Computed values

Formula; System; Method; Remark; Result
gas-phase reaction TeBr2 + NH3 → TeBr(NH2) + HBr; -; ωB97M-V//PBE0-D3(BJ); not checked against measurements; "reaction enthalpy at 298 K 54.4 kJ/mol; Gibbs energy of reaction at 298 K and 1 bar 55 kJ/mol; Gibbs energy of reaction at 500 K and 1 bar 54 kJ/mol; Gibbs energy of reaction at 700 K and 1 bar 53 kJ/mol"
the gas-phase ligand exchange ZnCl2 + AlH(CH3)2 → ZnHCl + Al(CH3)2Cl; -; ωB97M-V//ωB97X-D3(BJ); not checked against measurements; "reaction enthalpy at 298 K -64.1 kJ/mol; Gibbs energy of reaction at 100 °C and 1 bar -65.3 kJ/mol; Gibbs energy of reaction at 200 °C and 1 bar -65.9 kJ/mol; Gibbs energy of reaction at 300 °C and 1 bar -66.5 kJ/mol; Gibbs energy of reaction at 400 °C and 1 bar -67.2 kJ/mol"
the gas-phase reaction PCl3 + H2O → PCl2(OH) + HCl; -; CCSD(T)//PBE0-D3(BJ); not checked against measurements; reaction enthalpy at 298 K -24.7 kJ/mol
the gas-phase reaction RuF6 + H2 → RuHF5 + HF; -; PBE0-D3(BJ); "not checked against measurements; a species has a lower, rearranged form"; "reaction enthalpy at 298 K -41.3 kJ/mol; reaction entropy at 298 K and 1 bar 50 J/(mol K)"
SiF4 + Si2H6 → SiH3SiF3 + SiH3F (silylation, gas phase); -; PBE0-D3(BJ)//ωB97X-D3(BJ); not checked against measurements; reaction enthalpy at 298 K 30.5 kJ/mol
gas-phase reaction SiCl3OCH(CH2N(CH3)2)(CH3) → SiCl3OCH(CH2NCH3)(CH3) + CH3; -; RPBE//PBE0-D3(BJ); not checked against measurements; reaction enthalpy at 298 K 264.0 kJ/mol
gas-phase ligand exchange between RuOF4 and AlCl3 to form RuOClF3 and AlCl2F; -; CCSD(T)//ωB97X-D3(BJ); not checked against measurements; reaction enthalpy at 298 K -72.6 kJ/mol
gas-phase ligand exchange between Rh(CH2CHCH2)3 and AlI3 to form Rh(CH2CHCH2)2I and Al(CH2CHCH2)I2; -; PBE0-D3(BJ)//ωB97X-D3(BJ); not checked against measurements; reaction enthalpy at 298 K 39.5 kJ/mol
the gas-phase silylation NbF5 + SiHCl3 → Nb(SiCl3)F4 + HF; -; PW6B95-D3(BJ)//ωB97X-D3(BJ); not checked against measurements; reaction enthalpy at 298 K 152.1 kJ/mol
Rh(CH2CHCH2)3 + HCl → Rh(CH2CHCH2)2Cl + CH3CHCH2 (gas-phase protonolysis); -; r2SCAN-D4//ωB97X-D3(BJ); the same calculation in ωB97M-V missed its lab check on transition metals' reaction enthalpies; reaction enthalpy at 298 K -44.5 kJ/mol
gas-phase reaction Zr(N(CH3)2)4 + cyclo[NHSiH2NHSiH2] → Zr(NHSiH2NHSiH2N(CH3)2)(N(CH3)2)3; "second reactant: a molecular model of a silazane ring of two Si; surface modeled: silicon nitride"; ωB97M-V//ωB97X-D3(BJ); "not checked against measurements; the new group bends back onto the metal, which a surface may not allow; a structure keeps a stray imaginary mode"; "reaction enthalpy at 298 K -139.2 kJ/mol; Gibbs energy of reaction at 100 °C and 1 bar -62.6 kJ/mol; Gibbs energy of reaction at 200 °C and 1 bar -42.8 kJ/mol; Gibbs energy of reaction at 300 °C and 1 bar -23.4 kJ/mol; Gibbs energy of reaction at 400 °C and 1 bar -4.2 kJ/mol"
the gas-phase protolysis IrCp(CO)2 + N2H4 → Ir(NH2NH)(CO)2 + CpH; -; PBE0-D3(BJ)//ωB97X-D3(BJ); the same calculation in ωB97M-V missed its lab check on transition metals' reaction enthalpies; reaction enthalpy at 298 K 88.8 kJ/mol
gas-phase reaction ZrEt4 + H2O → ZrEt3(OH) + C2H6; -; ωB97M(2)//PBE0-D3(BJ); not checked against measurements; reaction enthalpy at 298 K -202.4 kJ/mol
gas-phase reaction NiI2 + H2 → NiHI + HI; -; ωB97M-V//PBE0-D3(BJ); not checked against measurements; "reaction enthalpy at 298 K 147.5 kJ/mol; Gibbs energy of reaction at 298 K and 1 bar 134 kJ/mol; Gibbs energy of reaction at 500 K and 1 bar 124 kJ/mol; Gibbs energy of reaction at 700 K and 1 bar 113 kJ/mol"
gas-phase reaction Se(OiPr)2 → SeH(OiPr) + Me2CO; -; ωB97M-V//PBE0-D3(BJ); not checked against measurements; "reaction enthalpy at 298 K 5.9 kJ/mol; Gibbs energy of reaction at 298 K and 1 bar -53 kJ/mol; Gibbs energy of reaction at 500 K and 1 bar -95 kJ/mol; Gibbs energy of reaction at 700 K and 1 bar -136 kJ/mol"
gas-phase reaction Sn(NMe2)4 → SnH(NMe2)3 + MeN=CH2; -; ωB97M(2)//PBE0-D3(BJ); not checked against measurements; reaction enthalpy at 298 K 98.5 kJ/mol